Computed values

Task: estimate the r2SCAN+rVV10 result for a substrate-free Hf0.5Zr0.5O2 film 6 cation layers thick, cut parallel to the (100) plane of the monoclinic P21/c crystal (Hf and Zr in alternate planes, bare) (remark: not checked against measurements).
Answer: average metal–oxygen bond distance for surface O bonded to 2 cations 1.97 Å, Bader partial charge averaged over surface oxygen atoms bridging 2 cations -1.21 e, average metal–oxygen bond distance for surface O bonded to 4 cations 2.24 Å and Bader partial charge averaged over surface oxygen atoms bridging 4 cations -1.38 e

Q: What does r2SCAN+rVV10 give for a free-standing (011) film of 12 cation layers cut from antipolar orthorhombic (Pbca) HfO2 (indexed on a 10.0 × 5.2 × 5.0 Å cell, bare) (remark: not checked against measurements)?
A: The average metal–oxygen bond distance for surface O bonded to 2 cations is 2.00 Å, the Bader partial charge averaged over surface oxygen atoms bridging 2 cations is -1.26 e, the average metal–oxygen bond distance for surface O bonded to 3 cations is 2.13 Å and the Bader partial charge averaged over surface oxygen atoms bridging 3 cations is -1.32 e.